DFT results

formula & case & theory & result \\
\hline
association complex formed by SnCl$_{2}$ and In(CH$_{3}$)$_{3}$ in the gas phase before they exchange ligands to yield Sn(CH$_{3}$)Cl and In(CH$_{3}$)$_{2}$Cl & S = 0 & ωB97X-D3(BJ) & ΔS with respect to the free reactants at 298 K and 1 bar -165.0 J/(mol K); length of the additional Sn-In bond between the two reactants 2.93 angstrom; Mayer bond order of the extra tin–indium bond connecting the two reactant fragments 0.30; sum of Hirshfeld atomic charges Σq over the fragment from reactant 1 -0.07 e \\
association complex formed by HfH$_{3}$F and BH$_{3}$ in the gas phase before they exchange ligands to yield HfH$_{4}$ and BH$_{2}$F & S = 0 & ωB97X-D3(BJ) & ΔS with respect to the free reactants at 298 K and 1 bar -141.0 J/(mol K); length of the additional Hf-B bond between the two reactants 2.29 angstrom; Mayer bond order of the extra hafnium–boron bond connecting the two reactant fragments 0.52; length of the additional Hf-H bond between the two reactants 2.12 angstrom; Mayer bond order of the extra hafnium–hydrogen bond connecting the two reactant fragments 0.29; length of the additional H-B bond between the two reactants 1.25 angstrom \\
an intermediate of the gas-phase ligand exchange Sc(N(CH3)2)3 + Al(CH3)3 → Sc(N(CH3)2)2(CH3) + Al(N(CH3)2)(CH3)2 & singlet, with both the old and the new bonds & ωB97X-D3(BJ) & ΔS with respect to the free reactants at 298 K and 1 bar -207.8 J/(mol K); sum of Hirshfeld atomic charges Σq over the fragment from reactant 1 0.09 e \\
pre-reaction complex of the gas-phase protolysis MoOCl$_{2}$F$_{2}$ + HF → MoOClF$_{3}$ + HCl & S = 0 & ωB97X-D3(BJ) & ΔS with respect to the free reactants at 298 K and 1 bar -121.2 J/(mol K); sum of Hirshfeld atomic charges Σq over the fragment from reactant 1 -0.09 e \\
reactant complex of the gas-phase ligand exchange AlH(CH3CH(CH3)O)(CH3) + BH3 → AlH2(CH3CH(CH3)O) + BH2CH3 & S = 0 & ωB97X-D3(BJ) & ΔS with respect to the free reactants at 298 K and 1 bar -143.5 J/(mol K); length of the additional Al-B bond between the two reactants 2.17 angstrom; Mayer bond order of the extra aluminum–boron bond connecting the two reactant fragments 0.37; length of the additional H-B bond between the two reactants 1.28 angstrom; Mayer bond order of the extra hydrogen–boron bond connecting the two reactant fragments 0.55; sum of Hirshfeld atomic charges Σq over the fragment from reactant 1 0.21 e \\
the reactant complex of the gas-phase abstraction CuI + SiCl3 → Cu + SiCl3I & doublet & ωB97X-D3(BJ) & ΔS with respect to the free reactants at 298 K and 1 bar -140.9 J/(mol K); length of the additional Cu-Cl bond between the two reactants 2.35 angstrom; Mayer bond order of the extra copper–chlorine bond connecting the two reactant fragments 0.43; length of the additional Cu-Si bond between the two reactants 2.28 angstrom; Mayer bond order of the extra copper–silicon bond connecting the two reactant fragments 0.66; sum of Hirshfeld atomic charges Σq over the fragment from reactant 1 0.01 e \\
an intermediate of the gas-phase silylation IrCl(CO)3 + SiH2Cl2 → Ir(SiHCl2)(CO)3 + HCl & singlet, whose only reacting bonds are the old Ir-Cl and the new Ir-Si & ωB97X-D3(BJ) & ΔS with respect to the free reactants at 298 K and 1 bar -174.0 J/(mol K); length of the additional Ir-H bond between the two reactants 1.61 angstrom; Mayer bond order of the extra iridium–hydrogen bond connecting the two reactant fragments 0.77; length of the additional Cl-Si bond between the two reactants 4.78 angstrom; Mayer bond order of the extra chlorine–silicon bond connecting the two reactant fragments 0.12; sum of Hirshfeld atomic charges Σq over the fragment from reactant 1 0.16 e \\
intermediate in the gas-phase exchange of ligands between WHBr$_{4}$ and BH$_{3}$ to give WH$_{2}$Br$_{3}$ and BH$_{2}$Br & multiplicity 2, with the old bond retained and the new bond formed & ωB97X-D3(BJ) & ΔS with respect to the free reactants at 298 K and 1 bar -163.3 J/(mol K); length of the additional W-B bond between the two reactants 2.24 angstrom; Mayer bond order of the extra tungsten–boron bond connecting the two reactant fragments 0.36; length of the additional W-H bond between the two reactants 1.95 angstrom; Mayer bond order of the extra tungsten–hydrogen bond connecting the two reactant fragments 0.28; sum of Hirshfeld atomic charges Σq over the fragment from reactant 1 0.00 e \\
reactant complex of the gas-phase abstraction Rh(EtCp)(CO)2 + Cl → Rh(cyclo[C(CHCH3)CHCHCHCH])(CO)2 + HCl & doublet state & ωB97X-D3(BJ) & ΔS with respect to the free reactants at 298 K and 1 bar -121.1 J/(mol K); length of the additional Rh-Cl bond between the two reactants 2.60 angstrom; Mayer bond order of the extra rhodium–chlorine bond connecting the two reactant fragments 0.70; sum of Hirshfeld atomic charges Σq over the fragment from reactant 1 0.43 e; α minus β electron population on the first reactant's atoms 0.76 \\
the reactant complex of the gas-phase protolysis ScCp3 + N2H4 → Sc(NH2NH)Cp2 + CpH & singlet & ωB97X-D3(BJ) & ΔS with respect to the free reactants at 298 K and 1 bar -156.3 J/(mol K); sum of Hirshfeld atomic charges Σq over the fragment from reactant 1 -0.16 e \\
pre-reaction complex of the gas-phase ligand exchange Nb(CH$_{3}$)$_{3}$Cl$_{2}$ + SiH$_{3}$N(CH$_{3}$)$_{2}$ → Nb(N(CH$_{3}$)$_{2}$)(CH$_{3}$)$_{3}$Cl + SiH$_{3}$Cl & S = 0 & ωB97X-D3(BJ) & ΔS with respect to the free reactants at 298 K and 1 bar -211.0 J/(mol K); sum of Hirshfeld atomic charges Σq over the fragment from reactant 1 -0.13 e \\
pre-reactive complex for the oxidative addition reaction RhCl(CO) + H$_{2}$S → RhH(SH)Cl(CO) in the gas phase & triplet state & ωB97X-D3(BJ) & ΔS with respect to the free reactants at 298 K and 1 bar -112.1 J/(mol K); sum of Hirshfeld atomic charges Σq over the fragment from reactant 1 -0.19 e; α minus β electron population on the first reactant's atoms 1.88 \\
intermediate complex on the reactant side of the transition state for the gas-phase insertion BBr$_{3}$ + GeH$_{2}$ → BBr$_{2}$GeH$_{2}$Br & S = 0 & ωB97X-D3(BJ) & ΔS with respect to the free reactants at 298 K and 1 bar -145.6 J/(mol K); length of the additional B-H bond between the two reactants 1.29 angstrom; Mayer bond order of the extra boron–hydrogen bond connecting the two reactant fragments 0.59; sum of Hirshfeld atomic charges Σq over the fragment from reactant 1 -0.16 e \\
product complex of the gas-phase ligand exchange Rh(Me-amd)(CO)2 + GeH4 → RhH(CO)2 + GeH3N(C(CH3)(NCH3))(CH3) & singlet; Me-amd: N,N'-dimethylacetamidinate & ωB97X-D3(BJ) & ΔS with respect to the free reactants at 298 K and 1 bar -149.3 J/(mol K); length of the additional Rh-Ge bond between the two reactants 3.02 angstrom; Mayer bond order of the extra rhodium–germanium bond connecting the two reactant fragments 0.16; sum of Hirshfeld atomic charges Σq over the fragment from reactant 1 0.00 e \\
pre-reaction complex of the gas-phase protolysis Ir(OH)$_{3}$F$_{3}$ + H$_{2}$O → Ir(OH)$_{4}$F$_{2}$ + HF & S = 3/2 & ωB97X-D3(BJ) & ΔS with respect to the free reactants at 298 K and 1 bar -126.5 J/(mol K); length of the additional H-O bond between the two reactants 1.62 angstrom; Mayer bond order of the extra hydrogen–oxygen bond connecting the two reactant fragments 0.17; sum of Hirshfeld atomic charges Σq over the fragment from reactant 1 -0.11 e; α minus β electron population on the first reactant's atoms 3.00 \\
reactant complex of the gas-phase abstraction ScCp2Cl + SiCl3 → ScCp2 + SiCl4 & doublet state & ωB97X-D3(BJ) & ΔS with respect to the free reactants at 298 K and 1 bar -190.3 J/(mol K); length of the additional Sc-Cl bond between the two reactants 2.67 angstrom; Mayer bond order of the extra scandium–chlorine bond connecting the two reactant fragments 0.41; sum of Hirshfeld atomic charges Σq over the fragment from reactant 1 0.03 e; α minus β electron population on the first reactant's atoms 0.20 \\